Na substituting for Ca (4-fold site) in Ca3SnF2 (space group Cmcm) (1 in 12) was studied in SevenNet-0 (machine-learned potential), where its substitution energy E_sub equals 0.6 eV.
An Ag substitutional on Mg (AgMg) in As4In2MgSn (space group I-42m) (sublattice concentration 1/5) was studied in LDA (remark: doubtful: it includes the strain energy of another functional's geometry), where its substitution energy E_sub equals 1.9 eV.
Within r²SCAN, a Ga substitutional on Ge (GaGe) in Ca2Ge3Pt (space group P6/mmm) (sublattice concentration 1/12) is found to have a substitution energy E_sub of 0.1 eV.
Within r²SCAN, a Hf substitutional on Zr (HfZr) in SZr2 (space group P6_3/mmc) (sublattice concentration 1/16) is found to have a substitution energy E_sub of 0.1 eV.
Ti substituting for V in BaV2P4O14 (space group P-1) (1 in 4) was studied in HSE06, where its substitution energy E_sub equals -0.9 eV.
Within PBEsol, a Cu substitutional on Zn (CuZn) (site 2 of 2) in Cd2Te3Zn (space group P1) (sublattice concentration 1/4) is found to have a substitution energy E_sub of 1.1 eV.
Si substituting for Al in B2 CoAl (space group Pm-3m) (1 in 16) was studied in PBEsol, where its substitution energy E_sub equals -0.1 eV.
A Zr substitutional on W (Zr_{W}) in C4Ti2VW (space group P-1) (sublattice concentration 1/4) was studied in r²SCAN, where its substitution energy E_sub equals -1.1 eV.
Within r²SCAN, an Al substitutional on Ni (AlNi) (site 2 of 2) in CoNi3Sc4 (space group P4/mmm) (sublattice concentration 1/12) (remark: doubtful) is found to have a substitution energy E_sub of 0.3 eV.
A Pd substitutional on Zr (Pd_{Zr}) in zirconium pyrovanadate (space group Pa-3) (sublattice concentration 1/4) was studied in optB88-vdW (remark: doubtful: it includes the strain energy of another functional's geometry), where its substitution energy E_sub equals 11.1 eV.
A Ta substitutional on Nb (TaNb) (site 1 of 3) in Nb2SSe3 (space group P-6m2) (sublattice concentration 1/12) was studied in rVV10, where its substitution energy E_sub equals 0.1 eV.
Within r²SCAN, a Mg substitutional on Ag (MgAg) in AgNaSe4Y2 (space group P2/m) (sublattice concentration 1/4) is found to have a substitution energy E_sub of -1.0 eV.
N substituting for O (next to 1 Bi and 2 Ga) in GaBiO4 (space group Cmmm) (1 in 16) was studied in MS-B86bl (remark: doubtful: it includes the strain energy of another functional's geometry), where its substitution energy E_sub equals 4.1 eV.
Within r2SCAN+rVV10, Cu substituting for In in InSiTe3 (space group P-31m) (1 in 6) is found to have a substitution energy E_sub of 2.0 eV.
Within r2SCAN+D3(BJ), an O substitutional on Cl (OCl) in AgCl6Fr2Sc (space group I4/mmm) (sublattice concentration 1/18) is found to have a substitution energy E_sub of 2.1 eV.
A Se substitutional on O (SeO) in F5OSn2 (space group C2/m) (sublattice concentration 1/4) was studied in LDA (remark: doubtful: it includes the strain energy of another functional's geometry), where its substitution energy E_sub equals 3.8 eV.